substitutional Zr_Hf defect at the (110) 180° domain wall of Pca2_1 Hf$_{0.5}$Zr$_{0.5}$O$_{2}$, with the tetragonal pattern reversed and the polar layers in register, cations ordered in planes that alternate along c, charge 0, defect at (0, 0, 0) of the non-polar parent's cell, one defect per 74 Å² of wall, wall moving with oxygen crossing the cation plane by r2SCAN+rVV10 (remark: not checked against measurements; depends on the cell's width) → energy barrier for the DW to step through the point defect, easy direction of motion 0.202 eV, energy barrier for the DW to step through the point defect, hard direction of motion 0.203 eV, E$_{a}$ for domain-wall motion past the defect (overall, easy direction) 0.247 eV, E$_{a}$ for domain-wall motion past the defect (overall, hard direction) 0.247 eV, activation energy for motion of an equal area of pristine domain wall 0.245 eV
atomic F adsorbed on α-quartz SiO2(10-10) with 7.6 vicinal silanols per nm², 0.76/nm² coverage by r2SCAN+rVV10 → substrate deformation energy E$_{def}$,sub 3.83 eV, ΔE$_{int}$ of the deformed adsorbate and slab -4.87 eV, nonlocal dispersion contribution to the adsorption energy -0.12 eV, ΔZPVE upon adsorption 0.07 eV, highest harmonic ν̃ of the adsorbate 775 cm^-1
In-Ga-Zn oxide (amorphous, 1:4:1 metal atomic ratio), Ga atom (with a share of the trapped electrons; neighbours O at 1.82, 1.88 and 1.91 Å; nearest metal Ga at 2.63 Å; 1.57 Å from the defect) at an O vacancy (charge 0; the missing O was bonded to 1 In and 2 Ga; nearest metals Ga at 1.6 Å, Ga at 1.7 Å, In at 2.0 Å, Ga at 3.0 Å and Ga at 3.3 Å) by HSE06 on r2SCAN geometries (remark: such values missed their lab check; a learned potential made the glass; the sign means little, as η is near 1) → ⁷¹Ga quadrupole coupling constant (C_Q) -16.1 MHz, η (EFG) 0.98
Si(100)-(2×1), with one H on each dimer atom, band of the antisymmetric C-H stretch of CH3 bonded to Si (6 modes per cell) at the reacting site after the step Si-H* + SiMe3(NMe2) → Si-SiMe3* + HNMe2, 1.2 nm² cell by r2SCAN+rVV10 (remark: the product may have lower forms) → position of the band's lowest-lying mode in the harmonic approximation 3084 cm^-1, position of the band's highest-lying mode in the harmonic approximation 3116 cm^-1, band position in the harmonic approximation with the electric vector perpendicular to the surface 3088 cm^-1, harmonic wavenumber for an electric field parallel to the surface 3106 cm^-1
the gas-phase dissociative electron attachment e⁻ + IMe → C4H5N2 (SMILES C[N+]1=[C-][N]C=C1) + CH3⁻, parent molecule: 1,3-dimethylimidazol-2-ylidene by r2SCAN-D4//ωB97X-D3(BJ) (remark: not checked against measurements) → 0 K thermochemical threshold energy 2.99 eV
a-Si$_{3}$N$_{4}$ with 4.3 NH$_{2}$/nm² and 4.3 NH/nm², tricarbonyl(1,3-cyclohexadiene)ruthenium adsorbed, 1.16 nm² surface unit cell, gas-phase pressure of 10 Pa by transition-state theory on HSE06-D3(BJ)//r2SCAN+rVV10 (remark: not checked against measurements; one patch of a glass that a learned potential made; the slab has a lower form) → log10 of the equilibrium fractional coverage by the intact molecule at 250 °C, ignoring reactions -6.0
an antiparallel bilayer of PtSe2 in AbC AcB stacking, at +2% biaxial strain, sites lettered from the bottom, anions in capitals by rev-vdW-DF2 (remark: not checked against measurements) → calculated E$_{g}$ 0.41 eV
amorphous Ga-Zn-O with Ga:Zn = 1:5, Zn atom (bonded to 3 O; to 4 O without the defect; 2.14 Å from the defect) at an O vacancy holding two H (charge +2; as one H on metal and a hydroxyl; the missing O was bonded to 4 Zn; nearest metals Zn at 2.1 Å, Zn at 2.2 Å, Zn at 2.3 Å, Zn at 2.8 Å and Zn at 3.7 Å) by r2SCAN (remark: not checked against measurements; a learned potential made the glass; without the cell's charged background, about 0.2 eV higher per unit of positive charge; with the core hole its sign may differ) → Zn 1s BE shift (initial state only) vs. mean Zn BE of the defect-free film 1.01 eV, Zn 1s BE shift (initial state only, same atom, defective minus pristine) 0.99 eV
Pt(CH$_{2}$CHCH$_{2}$)(ads) → Pt(ads) + CH$_{2}$CHCH$_{2}$(ads) on PtSi(011) (Si termination, axis order b < a < c) by RPBE//rev-vdW-DF2 (remark: this method puts whole depositions too far uphill) → surface reaction energy ΔE, each adsorbate in its own cell 0.40 eV
isolated Na atom on defective free-standing ML 1H-MoTe$_{2}$ (one V_Te, upper Te sublayer), landing site for approach from below by r2SCAN+rVV10 → Na Bader charge 0.85 e, m$_{Hirshfeld}$(Na) 0.01 μB, net spin magnetization 1 μB, distance of closest approach between Na and Mo atoms 3.29 Å
an isolated pair of neutral Pd and Sb atoms, lowest electronic state found, head-on collision, by centre-of-mass energy by scalar-relativistic PBE0 (remark: not checked against measurements) → minimum interatomic separation R$_{min}$ in a collision at 1 eV 1.966 Å, minimum interatomic separation R$_{min}$ in a collision at 3 eV 1.871 Å, minimum interatomic separation R$_{min}$ in a collision at 10 eV 1.694 Å, minimum interatomic separation R$_{min}$ in a collision at 30 eV 1.481 Å, minimum interatomic separation R$_{min}$ in a collision at 100 eV 1.222 Å, minimum interatomic separation R$_{min}$ in a collision at 300 eV 0.970 Å
rhombohedral YOF in R-3m, interstitial Ta, with the pure elements as reservoirs by r2SCAN with HSE06 band edges (remark: a lower state may be missing; an unsure finite-size correction; not checked against measurements) → formation energy (E$_{F}$ = E$_{g}$/2) 4.17 eV, preferred defect charge q with the electron chemical potential at mid-gap 3 e